Simulation summary

r²SCAN+rVV10 run on rhombohedral TaTe2 (tantalum ditelluride) (space group R-3m, rhombohedral) finished: bulk modulus = 34 GPa
DFT-r2SCAN run on orthorhombic TlBeMnS3 (space group Cmcm, orthorhombic) finished: sizes of spin moments (with spin-orbit coupling, Mn) = 3.64 μB
r²SCAN+U+rVV10 run on monoclinic TlCaVBr6 (space group C2/c, monoclinic) finished: field gradient Vzz (V) = 6.93 ×10²¹ V/m², field gradient's asymmetry (V) = 0.39, quadrupole coupling size (V) = 8.71 MHz, highest NQR line (V) = 1.84 MHz
r²SCAN+rVV10 run on orthorhombic Y3CTe2 (space group Immm, orthorhombic) finished: absorption of a small sphere in water (400 to 700 nm) = 9.5 μm²/μm³, absorption of a small sphere in water (700 to 1350 nm) = 8.8 μm²/μm³
r²SCAN+rVV10 run on orthorhombic C8H5KO4 (space group Pca21, orthorhombic) finished: electrons per atom (filled shells, K 3p) = 6.0, band centre from the valence band top (filled shells, K 3p) = -11.17 eV, electrons per atom (filled shells, H 1s) = 0.6, band centre from the valence band top (filled shells, H 1s) = -5.73 eV, electrons per atom (filled shells, C 2p) = 2.6, band centre from the valence band top (filled shells, C 2p) = -4.64 eV
r²SCAN+rVV10 run on monoclinic TiH2Te2 (space group C2/m, monoclinic) finished: mean Bader charge (Ti) = 1.49 e, mean Bader charge (H) = -0.01 e, mean Bader charge (Te) = -0.74 e
r²SCAN+rVV10 run on Ba2BiSb (space group Amm2) finished: resistivity times mean free path along worst axis = 234 ×10⁻¹⁶ Ω m²
r²SCAN+rVV10 run on monoclinic Rb2NpSnSe4 (space group P2/m, monoclinic) finished: band centre from the valence band top (filled shells, Sn 5s) = -5.34 eV, electrons per atom (filled shells, Sn 5p) = 1.7, electrons per atom (filled shells, Se 4p) = 4.7, band centre from the valence band top (filled shells, Se 4p) = -2.39 eV
r²SCAN+rVV10 run on orthorhombic SrYCuTeS2 (space group Cmcm, orthorhombic) finished: distance to the next valence band = 0.23 eV
DFT-r2SCAN run on Ca3Fe4Ga4 (space group I-43m) finished: net moment = 0.00 μB per atom
r²SCAN shifted to the HSE06 gap + SOC run on orthorhombic NaAgPbBr4 (space group Imma, orthorhombic) finished: onset of direct absorption at 1 per μm = 3.39 eV, calculated onset above band gap = 0.16 eV, onset of direct absorption at 10 per μm = 3.57 eV, direct absorption at 589 nm = 0.00 per μm, efficiency of an ideal solar cell 0.5 μm thick by direct absorption = 1.6 %
r²SCAN+rVV10 run on monoclinic Ba2SnBr (space group C2/m, monoclinic) finished: colour CIELAB (L*) = 64, colour CIELAB (a*) = 2, colour CIELAB (b*) = -1, colour CIELAB (C*) = 2